Computed values

Crystal	Symmetry	System	Functional	Remark	Result	experiment
Cu2Ga2SSe3	C2	-	HSE06	-	calculated smallest direct gap 1.301 eV	CuGaS0.5Se1.5 (alloy, I-42d): optical gap = 1.67 eV (absorption)
Pt2AgZn	P4/mmm	-	PET-OMAD-S (machine-learned potential)	-	lowest optical phonon at the zone centre (negative if imaginary) 73.47 cm⁻¹	-
SnGeO4	Cmmm	+3% uniaxial strain along [001], other dimensions held	PBE	-	calculated band gap 0.25 eV	-
Ba2AlAsSe6	P4/mmm	-	PW91	-	density of states within about 0.2 eV of the Fermi level 0.674 states/eV per atom	-
CaMgHfGe2	Cmmm	-	PBEsol	-	bulk modulus 80 GPa	-
SiGe	P3m1	-	GFN1-xTB (tight binding)	-	elastic constant C44 29.04 GPa; Poisson's ratio (Hill average) 0.286; Vickers hardness (empirical estimate) 5.685 GPa; longitudinal speed of sound in a polycrystal 5.906 km/s; transverse speed of sound in a polycrystal 3.230 km/s; elastic Debye temperature 376.1 K	-
Ca2HfZrO6	I4/m	-	HSE06@PBE	-	calculated band gap 5.86 eV	-
InSbSeTe2	P21/m	-	LDA	-	lowest optical phonon at the zone centre (negative if imaginary) 46.36 cm⁻¹	-
SnGe3	P3m1	-1.2% uniaxial strain along [0001]	PET-OMAD-S (machine-learned potential)	-	volume 25.5 Å³ per atom	-
LaYTa2O8	C2	-2.4% biaxial strain in the (100) plane, other dimensions held	PBEsol	-	mean distance to the nearest neighbour 1.967 Å; shortest distance from Ta to its first shell of neighbours 1.861 Å; longest distance from Ta to its first shell of neighbours 1.948 Å	-
Ga2AlAs3	P3m1	-0.8% biaxial strain in the (10-10) plane	PBE	-	calculated smallest direct gap 0.560 eV	-
hexagonal La2O2S	P-3m1	+1.2% biaxial strain in the (11-20) plane	PBEsol	-	strain normal to the (11-20) plane -1.040 %	-
AgCu	P4/mmm	-1.5% uniaxial strain along [001]	r2SCAN	-	density of states within about 0.2 eV of the Fermi level 0.282 states/eV per atom; mean Fermi velocity 10.52 10⁵ m/s	-
InGaAl3As5	R3m	-0.75% biaxial strain in the (0001) plane	PET-MAD-S 1.6 (machine-learned potential)	-	energy relative to the unstrained cell 1.278 meV/atom; mean in-plane stress, positive in tension -1.125 GPa	-
PbSrSn2O6	Fm-3m	-	PBEsol	doubtful: it includes the strain energy of another functional's geometry	formation energy -1.81 eV per atom	-
Cs2Ge2Cl3Br3	P4mm	on the lattice of Cs2Sn2Cl3Br3	HSE06@PBE	-	calculated band gap 1.73 eV	-